First-principles data

gas-phase dissociative ionization e⁻ + BMe2(tBu) → BMe2⁺ + tBu + 2 e⁻
functional: ωB97M-V//ωB97X-D3(BJ)
remark: not checked against measurements
thermochemical threshold energy at 0 K: 9.89 eV

CC(O)CHC(CF2)O on η2-CuAl(001) with mixed Al/Cu termination (cell axes ordered b < c < a)
functional: optB88-vdW//rev-vdW-DF2
remark: the same calculation in rev-vdW-DF2 missed its lab check
formation energy (against CH4(g), H2O(g), HF(g) and H2(g)): 6.25 eV

zinc-blende AlP (space group F-43m), fluorine atom occupying a phosphorus lattice site (FP), charge-neutral defect, F relaxed from the lattice site to an interstitial-like position next to a vacancy
functional: HSE06 (partly with r2SCAN force constants) + T-matrix
remark: not checked against measurements
lowest resonant phonon-scattering frequency (sharp or broad, from the scattering phase shifts): 6.3 THz

Co substituting for Ti at the coincidence interface of C54 TiSi2(001) with Ti-terminated TiN(111), substituting on the most open Ti site, one solute atom per 1.38 nm², matched at 7:19 surface cells, rotated by 4.2°, TiN strained by -3.1% and -3.6%, with a the shortest axis and c the longest
functional: r²SCAN
remark: not checked against measurements; an idealized interface, with no sites tried inside the TiN; the host has moments that may be an artifact; the interface was relaxed in a higher electronic state
segregation energy from a substitutional site in bulk TiSi2 (negative if bound): -1.56 eV

decomposition of surface-bound CH3CH2I to surface-bound C2H5 and I on Mo(110) with 8.9 coadsorbed Cl atoms per nm², slab area 1.12 × 10⁻¹⁴ cm² per cell
functional: rev-vdW-DF2
remark: this method missed its lab check on clean surfaces' barriers; the layer rearranges into a higher form than its reference, and a lower one may exist; the barrier may be too high, as the path starts above the reactants' lowest state; the saddle is mainly another motion than the bond's breaking
reverse activation barrier from the separately adsorbed products: 1.02 eV

VSi2 (space group P6222), isolated 1.9 nm thick (0001) slab, 9-atomic-layer-thick film
functional: PBEsol on rescaled r2SCAN geometries
largest atomic magnetic moment: 1.04 μB
lowest atomic magnetic moment (negative if opposed to the largest): -0.01 μB
net sum of the atomic magnetic moments (per 27-atom cell): 2.47 μB

Si3N4 (space group P31c), α-Si3N4 prototype, [0001] tension, other five stress components relaxed
functional: r²SCAN
volume change (at 30% tensile strain): 14.1 %

Si, carbon–platinum complex (C_i–Pt_Si), spin-polarized, total moment 1 μB at charge state +1 and 0 μB at charge state 0, not the lowest-energy structure but a metastable one at charge state 0
functional: r²SCAN
remark: the same atoms are lower as another defect; a lower electronic state was found; such barriers missed their lab check, and real ones can be far lower
classical capture barrier from the configuration-coordinate curves (hole capture at charge 0): 0.07 eV
Marcus capture barrier (hole capture at charge 0): 0.07 eV

gaseous InMe2(OPh), name: dimethyl(phenoxo)indium
functional: binary-encounter-Bethe (BEB) theory on Hartree-Fock orbitals with an ωB97M-V threshold
remark: this method missed its lab check
peak total electron-impact ionization cross section: 23.9 Å²

Al7ScN8 (space group Cm), interstitial silicon atom (Si_i), ordered alloy
functional: DD-RSH-CAM
remark: a lower state may be missing; not converged with the cell's size; this method missed its lab check
transition level above valence band (0/-1): 4.25 eV
transition level below conduction band (0/-1): 1.76 eV

argutite (GeO2), silicon–arsenic complex (SiGe–AsGe), charge-state-specific ground-state geometry
functional: DD-r2SCAN
remark: not checked against measurements
relaxation volume (charge -1, Fermi level at the valence band top): 5.9 Å³
relaxation volume (charge -1, Fermi level at the conduction band bottom): -2.5 Å³
slope of the formation energy with tensile biaxial strain in the (001) plane (charge -1, Fermi level at the valence band top): -93 meV/%
slope of the formation energy with tensile strain under uniaxial stress along [100] (charge -1, Fermi level at the valence band top): -24 meV/%

AlNi (space group Pm-3m), isolated 5.06 nm thick (110) slab, at 300 K, for charge transport in the [1-10] direction in a slab of 25 atomic planes
functional: PBEsol on rescaled r2SCAN geometries
remark: not checked against measurements
ballistic conductance per width (Fermi level shifted by -0.2 eV): 57.2 G₀/nm
ballistic conductance per width (Fermi level shifted by -0.1 eV): 58.3 G₀/nm
ballistic conductance per width (Fermi level shifted by +0.1 eV): 59.0 G₀/nm
ballistic conductance per width (Fermi level shifted by +0.2 eV): 58.1 G₀/nm